Calculated properties

We ran r2SCAN on ZrLi2Cs2Se4 (C222) and found that its theoretical band gap is 2.91 eV.
When In3AsS3 (Cm) is calculated with r2SCAN+D4, the formation energy is -0.65 eV atom⁻¹.
When Mg6CaSr2N6 (P-31m) is calculated with HSE06 (remark: doubtful: it includes the strain energy of another functional's geometry), the alloy formation enthalpy from the P-3m1 parent compounds SrMg2N2 and CaMg2N2 is 8.028 meV per atom.
We ran r2SCAN on Pd2Si (I4/mmm) and found that its formation energy is -0.50 eV atom⁻¹. Experiment gives Pd2Si (P-62m) a formation enthalpy of -240.2 kJ/mol.
When Zn2CuNb (P4/mmm) is calculated with HSE06, the theoretical band gap is 0.00 eV.
When PtK2F4 (P4/mmm) is calculated with HSE06@PBE, the theoretical min. direct gap is 3.344 eV.
We ran PET-OMAD-S (machine-learned potential) on Hf2ZnCu (P4/mmm) and found that its bulk modulus B_0 is 122 GPa.
When RhSrRbF6 (P312) is calculated with LDA, the theoretical min. direct gap is 1.931 eV.